First-principles data

Calculations on AgCu2Sn (R3m) with PBEsol yield an enthalpy of formation of 0.1 eV atom⁻¹. Calculations on SnSrTi2O6 (Fm-3m) with revPBE (remark: doubtful: it includes the strain energy of another functional's geometry) yield an enthalpy of formation of -2.5 eV atom⁻¹. Calculations on CdSnGe2O4 (Cm) with rev-vdW-DF2 yield an enthalpy of formation of -1.2 eV atom⁻¹. With PBEsol, we obtain for SrCaHfMnO6 (Pmmm) an enthalpy of formation of -2.9 eV atom⁻¹. With MACE-MPA-0 (machine-learned potential), we obtain for Mn2FeCo3Ni6 (Pmm2) an enthalpy of formation of -0.1 eV atom⁻¹. With optB88-vdW, we obtain for BaMo2As2 (I4/mmm) an enthalpy of formation of -0.5 eV atom⁻¹. With PBEsol, we obtain for CsLu2CAs (P4mm) an enthalpy of formation of -0.4 eV atom⁻¹. With PBE+D3(BJ), we obtain for WNbSe2Te2 (P-6m2) an enthalpy of formation of -0.4 eV atom⁻¹. With PBEsol, we obtain for AuAg7InSb (Pm) an enthalpy of formation of 0.0 eV atom⁻¹. Calculations on ordered HgSe0.4Te0.6 (Cm) with PBEsol yield an enthalpy of formation of -0.2 eV atom⁻¹. With r²SCAN, we obtain for ordered PbZr0.5Ti0.5O3 (P4/mmm) (Cmmm starting structure) an enthalpy of formation of -2.6 eV atom⁻¹. Calculations on zinc tin nitride (R3m) with PBE+D3(BJ) (remark: doubtful: it includes the strain energy of another functional's geometry) yield an enthalpy of formation of 0.1 eV atom⁻¹. Calculations on lutetium tantalate (Pc) with PBE (remark: doubtful: it includes the strain energy of another functional's geometry) yield an enthalpy of formation of -3.2 eV atom⁻¹. With r²SCAN, we obtain for rock-salt SnS (Fm-3m) an enthalpy of formation of -0.4 eV atom⁻¹. Experiment gives SnS (Pnma) a formation enthalpy of -100 kJ/mol, or -0.5182 eV/atom (298 K). Calculations on ordered ZnSn0.5Si0.5O3 (R3) with PBE (remark: doubtful: it includes the strain energy of another functional's geometry) yield an enthalpy of formation of -1.8 eV atom⁻¹. Calculations on TiPtS2Se2 (C2/m) with rev-vdW-DF2 yield an enthalpy of formation of -0.8 eV atom⁻¹. Calculations on TaWS2Se2 (P3m1) with PET-OMAD-S (machine-learned potential) (remark: doubtful: it includes the strain energy of another functional's geometry) yield an enthalpy of formation of -0.9 eV atom⁻¹. Calculations on 4H-silicon carbide (P63mc configuration 1 prior to optimization) with vdW-DF-cx yield an enthalpy of formation of -0.2 eV atom⁻¹. As measured, SiC (P63mc) has a formation enthalpy of -66.6 kJ/mol (4H). Calculations on ScInGeO (R-3m) with r²SCAN yield an enthalpy of formation of -1.2 eV atom⁻¹. Calculations on Co3RhAl4 (Im-3m) with PBE yield an enthalpy of formation of -0.7 eV atom⁻¹. With PBEsol, we obtain for CrMoN2 (P-3m1) (remark: doubtful: it includes the strain energy of another functional's geometry) an enthalpy of formation of -0.9 eV atom⁻¹. Calculations on rock-salt TlCl (Fm-3m) with SCAN yield an enthalpy of formation of -1.1 eV atom⁻¹. Experiment gives TlCl (Pm-3m) a formation enthalpy of -204.9 kJ/mol (298 K). With PBEsol, we obtain for CaPbTi2O6 (Pmm2) an enthalpy of formation of -2.8 eV atom⁻¹. With SevenNet-0 (machine-learned potential), we obtain for YSiGeTaO8 (I-4m2) an enthalpy of formation of -2.7 eV atom⁻¹.